{"compound": "amorphous SiO2 with 4.1 OH per nm²", "system": "band of the antisymmetric C-H stretch of CH3 bonded to C (4 modes per cell) at the reacting site after the step O-H* + SiMe3(NEt2) → O-SiMe2(NEt2)* + CH4, 1.5 nm² cell", "method": "r2SCAN+rVV10", "remark": "such values missed their lab check in r2SCAN+rVV10; one small patch, and a learned potential made the glass; the product may have lower forms", "min. harmonic freq. in the band [cm-1]": 3095, "upper end of the band's harmonic frequency range [cm-1]": 3123}